Calculations on the Pt-Cu-Al compound PtCuAl3 (space group P-3m1, #164) with DFT (PBEsol) yield an electronic DOS in a window of about ±0.2 eV centered on the Fermi energy of 0.175 states/eV per atom.